Compound & Functional & Remark & Through-sheet diffusion barrier from where the atom lands [eV] \\
\hline
single Bi atom on free-standing monolayer 1H-MoSe2 with a single Mo vacancy & rev-vdW-DF2 on r²SCAN+rVV10 geometries & not checked against measurements; a trap on the path costs more to leave; assumes that the spin changes freely; leaving the opening costs more & 1.23 \\